{"compound": "Ti3GeO8", "space_group": "C222", "method": "hybrid DFT (HSE06)", "theoretical smallest direct band-gap energy Eg,dir [eV]": 4.07, "density [g/cm³]": 4.29, "E_compound − E_competing phases [meV atom⁻¹]": 27}
{"compound": "4H-Si", "method": "hybrid DFT (HSE06)", "theoretical smallest direct band-gap energy Eg,dir [eV]": 1.94, "experimental value": "Si (phase not stated): smallest direct gap = 3.4 eV (4.2 K, at Γ point)"}
{"compound": "KBa2CrO8P", "space_group": "R3m", "method": "hybrid DFT (HSE06)", "theoretical smallest direct band-gap energy Eg,dir [eV]": 3.73, "density [g/cm³]": 4.40, "E_compound − E_competing phases [meV atom⁻¹]": 8}
{"compound": "Sn3Zn2Te5", "space_group": "R3m", "method": "HSE06+D3", "theoretical smallest direct band-gap energy Eg,dir [eV]": 0.61, "density [g/cm³]": 6.28, "E_compound − E_competing phases [meV atom⁻¹]": 39}